Simulation summary

Palladium-site tungsten (W_Pd) in TaPd2 (space group Immm) (1 of 18 replaced) was studied in OFR2 (remark: doubtful: it includes the strain energy of another functional's geometry), where its substitution energy equals 2.25 eV. Within mBEEF, tellurium-site bismuth (Bi_Te) in Cu3NiTe4 (space group P-43m) (1 of 16 replaced) (remark: doubtful: it includes the strain energy of another functional's geometry) is found to have a substitution energy of 0.68 eV. Tungsten-site copper (Cu_W) in scheelite-type SrWO4 (1 of 8 replaced) was studied in r2SCAN+rVV10 (remark: doubtful: it includes the strain energy of another functional's geometry), where its substitution energy equals 13.08 eV. Within rVV10, selenium-site bismuth (Bi_Se) (site 2 of 4) in TiMo3Se4Te4 (space group P3m1) (1 of 12 replaced) is found to have a substitution energy of 1.57 eV. Selenium-site iodine (I_Se) (site 6 of 6) in Hf4SSe6Te (space group P3m1) (1 of 24 replaced) was studied in rVV10, where its substitution energy equals 0.35 eV. Palladium-site indium (In_Pd) (next to 2 Ga, 8 Pd and 2 Zr) in ZrPd6Ga (space group P4/mmm) (1 of 24 replaced) was studied in r²SCAN (remark: doubtful), where its substitution energy equals -0.01 eV. Zn substituting for In in La6In2C (space group Fm-3m) (1 in 8) was studied in HSE06, where its substitution energy equals 1.42 eV. Within r2SCAN+D3(BJ), Zn substituting for Ga (site 2 of 3) in In3Ga3S2Te4 (space group Cm) (1 in 9) is found to have a substitution energy of 0.79 eV.